ZrTiFe2 intermetallic (space group P4/mmm), vanadium atom occupying a Ti lattice site, sublattice concentration 1/8 | r²SCAN | electronic density of states near the Fermi level (within about 0.4 eV): 0.671 states/eV per atom
CaNiSi2 (calcium nickel silicide) (space group C2/c), Pb atom occupying a Si lattice site (4-fold site), sublattice concentration 1/16 | PBEsol | electronic density of states near the Fermi level (within about 0.4 eV): 0.417 states/eV per atom